Calculated properties

compound; space group; case; method; remark; result
alpha-Al2O3; R-3c; C on O's site, net spin 1 μB at charge -1 and 0 μB at charge -2, in a metastable form at charge -1; HISS; this method missed its lab check; "(2−/−) double acceptor level above the valence band 4.92 eV; (2−/−) double acceptor level below the conduction band 4.52 eV"
GaAl3P4; P-43m; Ce on Ga's site, an ordered alloy; r²SCAN with HSE06 band edges; not checked against measurements; "highest stable charge state 1 e; lowest stable charge state q 0.00 e"
alpha-AlF3 (01-12), 6-fold coordinated site; -; reaction Al* + DME(g) → Al(DME)* (DME = 1,2-dimethoxyethane) at a top Al atom (originally bonded to 6 F), cell area 1.92 nm²; rev-vdW-DF2//r²SCAN+rVV10; not checked against measurements; reaction energy of ligand uptake -2.28 eV
non-crystalline In–Ga–Zn oxide with [In]:[Ga]:[Zn] = 10:1:1; -; "In atom (neighbours O at 2.03, 2.07, 2.14, 2.21 and 2.28 Å; nearest metal In at 3.08 Å; 2.16 Å from the defect) at an O vacancy (charge +2; the missing O was bonded to 4 In; nearest metals In at 2.1 Å, In at 2.2 Å, In at 2.5 Å, In at 2.6 Å and Zn at 3.4 Å)"; HSE06 on r²SCAN geometries; "such values missed their lab check, which had only other elements; a learned potential made the glass"; "quadrupole coupling constant C_Q of ¹¹⁵In -339 MHz; η_Q 0.67"
amorphous In-Ga-Zn oxide (In:Ga:Zn = 5:1:6); -; O atom (bonded to 4 In at 2.11 to 2.39 Å), defect-free, quenched sample 6; r2SCAN meta-GGA; "such values missed their lab check; a learned potential made the glass"; "oxygen-17 quadrupolar coupling C_Q -3.40 MHz; η_Q 0.45"
clean Rh(111) single-crystal surface; -; ordered monolayer of the carboxylic acid C12H24O3 (R-COOH → RCOO* + ½ H2, R = 11-hydroxyundecyl), Γ = 5.36 molecules nm⁻², 1/cell; r²SCAN+rVV10 on rev-vdW-DF2 geometries; not checked against measurements; "SAM formation energy per molecule vs the unfunctionalized surface and gas-phase precursor (negative if exothermic) -1.88 eV; work function of the surface without the monolayer 5.25 eV"
the reactant complex of the gas-phase ligand exchange Ti(CH3)Cl3 + AlH(CH3)2 → TiHCl3 + Al(CH3)3; -; singlet; ωB97X-D3(BJ); -; "relative entropy at 298 K and 1 bar (vs. separated reactants) -170.5 J/(mol K); length of the additional Ti-Al bond between the two reactants 2.98 angstrom; Mayer bond order for the additional inter-reactant Ti-Al bond 0.22; length of the additional Cl-Al bond between the two reactants 2.25 angstrom; Mayer bond order for the additional inter-reactant Cl-Al bond 0.66; net Hirshfeld charge on the first reactant moiety -0.02 e"
gas-phase reaction MoCp2 + Si(OH)(CH3)(OSiH3)2 → MoH(OSi(CH3)(OSiH3)2)Cp2; -; "second reactant: a molecular model of a silanol beside a methyl; surface modeled: a low-k organosilicate"; ωB97X-D3(BJ); -; "net charge on the Mo atom in reactant 1 by Hirshfeld partitioning 0.36 e; second reactant's reacting H–O bond length 0.96 angstrom; MBO(H–O) for the reacting bond in the second reactant 0.93"
bare tetragonal W2N(001), of the β-Mo2N type; -; "etch step *NH + HCl(g) → Cl (on 2 W) + *NH-H (HCl splitting its H-Cl bond; once the site has reacted with 1 HCl), cell area 1.46 nm²"; transition-state theory on r²SCAN+rVV10; "not checked against measurements; a barrierless path may exist; a higher saddle may lie on the way; a lower path may exist; its electronic state is in doubt; the reference surface relaxed to a lower form; the saddle covers only a later part of the step; the surface is metastable, as it has a lower form"; "log k (k in s⁻¹) for barrier crossing from the initial state at 25 °C -13.6; log k (k in s⁻¹) for barrier crossing from the initial state at 250 °C -2.1; log k (k in s⁻¹) for barrier crossing from the initial state at 600 °C 4.0"
InGaZnO4 in a low-density amorphous state at 4.75 g/cm³; -; O atom (neighbours In at 2.05 Å (which has 4 O), In at 2.08 Å (5 O), In at 2.12 Å (6 O)), defect-free, melt-quenched sample 8, broadened by 1 eV, energy scale aligned to the experimental peak of ZnO; r²SCAN with a full core hole; "not checked against measurements; a learned potential made the glass"; "X-ray absorption cross-section σ at O K-edge peak 1 of 4 0.79 Mb; O K-edge XANES peak height (absolute cross section, 2nd of 4 peaks) 0.87 Mb; σ_abs at the 3rd of 4 O K-edge peaks 0.47 Mb; absolute height of the 4th of 4 oxygen K-edge XAS peaks 0.47 Mb"
HZO (HfZrO4); Pc, #7; Ta(Hf)-N(O) associate, polar orthorhombic phase, Hf and Zr in alternate (001) planes, charge -2, at a 4-fold site of O, C1 symmetry, atom: the defect's N, with 1 Ta, 2 Zr, 1 Hf and 4 O as neighbours; PBEsol at r²SCAN's lattice; -; Einstein wavenumber ν̃_E in the stiffest direction with the remaining atoms held fixed 678 cm^-1
Si0.5Ge0.5(100) passivated with OH on the Si end and H on the Ge end of every dimer, switching sides from one dimer to the next in the row; -; O atom (bonded to 2 Si of the surface) of adsorbed atomic O, adsorbate coverage of 0.82 per nm²; PBEsol ΔSCF on r²SCAN+rVV10 geometries; "one random arrangement of the alloy; a bond of the surface opens"; O 1s BE (vs. E_vac of the adsorbate-free surface, one-point calibration to experiment) 535.63 eV
the aqueous cleavage of the Si-Si bond of SiH2(NH2)-SiH3 (a cluster model of silicon-rich nitride) by HF; -; 3 further explicit waters, etchant at 1 mol/L, associative path; DLPNO-CCSD(T)/CBS//B3LYP-D4 plus ωB97M-V/SMD solvation; this method missed its lab check; Gibbs free energy of the product complex relative to the separated reactants at 25 °C -142.1 kJ/mol
Ru(0001), with a full layer of H in fcc hollows; -; Si atom (bonded to 2 F and H, and to 3 Ru of the surface) of intact adsorbed SiF2, coverage 0.99 per nm²; PBEsol ΔSCF on r²SCAN+rVV10 geometries; "its lab check passed, but had no case like this; a bond of the surface opens"; Si 2p3/2 core-level binding energy relative to E_F (calibrated against one experimental peak) 101.15 eV
rhodium silicide (RhSi); Pnma, #62; Li(Rh) defect; r2SCAN meta-GGA; -; "Bader charge on Li 0.83 e; atomic magnetic moment of lithium 0 Bohr magnetons; trace of the relaxation volume tensor 0.6 Å^3; minimum Li-Si distance 2.43 angstrom; minimum Li-Rh distance 2.76 angstrom"
NiAl(110) with 1.1 Br per nm² on its terrace; -; etch step *Ni + *Br → NiBr(g) (the Ni is an adatom, and takes Br from the terrace), 0.92 nm² cell; RPBE//r²SCAN+rVV10; "not checked against measurements; another form of the site takes a further ligand with no barrier; the open-shell product is less sure"; energy of reaction with the products at infinite separation 2.23 eV
the aqueous cleavage of the Cd-Se bond of Cd(OH)(H2O)2-SeH (a cluster model of CdSe) by H3PO4; -; 3 further explicit waters, etchant at 1 mol/L, an alternative to the lowest path found, a path on which the metal first binds the new group; PBE0-D3(BJ)/SMD//B3LYP-D4; "this method missed its lab check; the metal has fewer neighbors than in many solids, so may react far more easily than its film; the metal may hold too few waters; ωB97M-V's barriers on metals are below measured ones"; Gibbs free energy barrier at 25 °C (largest rise from the reactants or any preceding minimum) 59.8 kJ/mol
Ti substituting for Ir at the coincidence interface of IrAl(110) with O-terminated α-quartz SiO2(0001); -; one solute atom per 1.27 nm², matched at 10:6 surface cells, rotated by 0°, SiO2 strained by 1.4% and -0.6%; DFT (PBEsol); "not checked against measurements; an idealized interface, with no sites tried inside the SiO2; the partner has distorted"; impurity segregation energy at the most favourable site with respect to a substitutional lattice site in bulk IrAl (negative = exothermic) -4.26 eV
gas-phase silylation reaction CoCl2 + SiHCl3 → Co(SiCl3)Cl + HCl; -; -; transition-state theory with Eckart tunneling on ωB97M-V//ωB97X-D3(BJ); not checked against measurements; "log₁₀ reaction probability per collision (100 °C, high-pressure limit) -22.4; log₁₀ reaction probability per collision (200 °C, high-pressure limit) -18.4; log₁₀ reaction probability per collision (300 °C, high-pressure limit) -15.8; log₁₀ reaction probability per collision (400 °C, high-pressure limit) -14.0"
TiN(111), with a full layer of NH in the places of the next N; -; "surface Ti atom (bonded to 3 N, and to O of the adsorbate; 0.7 Å above the adsorbate-free surface's top heavy atom) beside adsorbed atomic O, coverage 1.08 per nm²"; PBEsol ΔSCF on r²SCAN+rVV10 geometries; "its lab check passed, but had no case like this; an idealized termination; a bond of the surface opens"; binding energy offset of the titanium 2p3/2 photoemission peak from the substrate's own peak 0.21 eV
HfSiO4; I41/amd; Ba on Si's site; r²SCAN with HSE06 band edges + a polaron self-interaction correction; "a charge may not be stable; the host's gap may be too narrow; the carriers probably lie mostly on the host's atoms"; "(2−/−) double acceptor level above the valence band 3.17 eV; (2−/−) double acceptor level below the conduction band 4.07 eV"
hydroxylated wurtzite ZnO(0001) surface with 5.6 OH per nm² in bridge sites; -; "surface O atom (bonded to H and Zn, and to Sn of the adsorbate; donating an H bond to O; 0.6 Å above the adsorbate-free surface's top heavy atom) beside the adsorbed product of the step O-SnMe(NMe2)2* + H2O → O-SnMe(NMe2)(OH)* + HNMe2 (earlier: SnMe(NMe2)3 binds at O-H and loses NMe2 as HNMe2), adsorbate coverage of 0.92 per nm²"; PBEsol ΔSCF on r²SCAN+rVV10 geometries; "its lab check passed, but had no case like this; the slab has an unscreened polarization field; the slab's own field lowers the top's lines by roughly 0.2 eV against the substrate's; the product may have lower forms"; "O 1s BE (vs. E_vac of the adsorbate-free surface, one-point calibration to experiment) 534.41 eV; binding energy offset of the oxygen 1s photoemission peak from the substrate's own peak 0.89 eV"
Si36O75H6 model of amorphous SiO2 with a 1:6 OH-to-Si ratio; -; reaction Si-OH + HBr → Si-Br + H2O of one molecule with one Si-OH bond, mean from a sample of 3 typical bonds; r²SCAN+rVV10; "barely checked against measurements; the glass is a bond-switching model; probably about 0.2 eV too low, to judge by coupled cluster on molecules; a higher saddle may lie on the way; at some sites it includes a lasting rearrangement of the glass; at some sites a higher saddle may lie on the way"; energy of the activated complex relative to the free gas and the bare glass 0.97 eV
a-In-Zn-O (cation ratio In:Zn = 1:1); -; "O atom (bonded to 2 In and 2 Zn; 3.41 Å from the defect) at an O vacancy holding one H (charge +1; as H on metal; the missing O was bonded to 1 In and 2 Zn; nearest metals Zn at 1.7 Å, Zn at 1.9 Å, In at 2.2 Å, Zn at 3.3 Å and Zn at 3.5 Å)"; r2SCAN meta-GGA; "not checked against measurements; a learned potential made the glass; without the cell's charged background, about 0.2 eV higher per unit of positive charge; with the core hole its sign may differ"; "initial-state ΔBE(O 1s) vs. the O mean in the defect-free film 0.36 eV; defect-induced initial-state shift in the O 1s binding energy of the same atom 0.31 eV"
intermediate in the aqueous oxidation of the Si-Si bond of SiH(SiH3)F-SiH3 (a cluster model of silicon) by peracetic acid with HF; -; "3 further explicit waters, etchant at 1 mol/L, its parts already together, multistep oxidation; at this point: adduct"; ωB97M-V/SMD//B3LYP-D4; -; "Wiberg bond order between the central Si and the leaving Si 0.96; partial charge on the central Si from IAO population analysis 0.74 e; IAO partial charge of the leaving silicon atom 0.34 e; Wiberg bond order of the new Si–O bond 0.34"
alpha-quartz silica; P3221, #154; Hf(Si)-F(O) associate, spin-polarized, total moment 1 μB at charge state 0 and 0 μB at charge state -1, not the lowest-energy structure but a metastable one at charge state 0; r2SCAN meta-GGA; "one charge is never the lowest (negative U); it has rearranged away from the named sites; one vibration describes it poorly; such barriers missed their lab check, and real ones can be far lower"; "electron capture barrier E_b (classical, CCD, initial charge state q = 0) 0.00 eV; Marcus barrier for electron capture in charge state 0 0.04 eV; classical activation energy for hole capture at charge -1, from the CC diagram 1.31 eV; non-radiative hole-capture barrier by Marcus theory, starting from charge state -1 0.15 eV"
cobalt aluminide (CoAl); Pm-3m, #221; unsupported (111) film with a thickness of 0.41 nm, made, conduction along [1-21] at 300 K, 5 layers of atoms, each face ending in aluminum; r²SCAN on rescaled PBEsol geometries; not checked against measurements; electrical conductivity normalized to the bulk value for the same constant relaxation time 1.24
near-interface Ga vacancy, Al2SiO5 on (0001) GaN; -; 1.5 Å inside GaN from its N-polar (000-1) interface with Al2SiO5 (interface 2), bonded to 4 N; HSE06 hybrid DFT; "one site in one model; a metastable level; the defect moves or rebonds away from this site; this method missed its lab check"; "thermodynamic charge-state transition energy (+2/-1) from the valence band top of GaN 1.86 eV; thermodynamic charge-state transition energy (+1/0) from the valence band top of GaN 2.29 eV; CTL (+1/0) depth below the GaN CBM 0.92 eV; E(+1/0) − E_V, with E_V of amorphous Al2SiO5 3.24 eV; (+1/0) charge transition level below the CBM of amorphous Al2SiO5 2.48 eV"
trigonal lithium niobate; -; K(i) defect; r²SCAN with HSE06 band edges; "a lower state may be missing; the guest may have taken a host atom's site; a further charge may be stable"; highest stable charge state 1 e
zinc blende aluminum antimonide; -; Ir(Al) defect; r²SCAN+rVV10 with HSE06 band edges; such peaks were too low in GaN; PL peak position for radiative hole capture by the -1 charge state 0.92 eV
hydroxylated (-111) face of monoclinic-phase HfO2 with singly coordinated OH at 2.3 nm⁻² and bridging OH at 2.3 nm⁻²; -; band of the O-H stretch of OH bonded to Hf (one mode per cell) at the reacting site before the step O-H* + InMe3 → O-InMe2* + CH4, simulation cell of 1.3 nm²; r²SCAN+rVV10; -; "average bond length for the stretching mode 0.961 angstrom; Cartesian spring constant between the bonded atoms along the internuclear axis 49.7 eV/Å²"
gaseous RuOI2; -; name: diiodooxoruthenium; G0W0@ωB97X-D3(BJ)//ωB97X-D3(BJ); "not checked against measurements; a ground state's spin is unsure"; "electron binding energy of occupied level 7, numbered downward from the highest with degenerate levels taken together 11.4 eV; electron binding energy of occupied level 8, numbered downward from the highest with degenerate levels taken together 12.1 eV; electron binding energy of occupied level 9, numbered downward from the highest with degenerate levels taken together 15.5 eV; electron binding energy of occupied level 10, numbered downward from the highest with degenerate levels taken together 16.0 eV; electron binding energy of occupied level 11, numbered downward from the highest with degenerate levels taken together 21.2 eV; electron binding energy of occupied level 12, numbered downward from the highest with degenerate levels taken together 30.2 eV"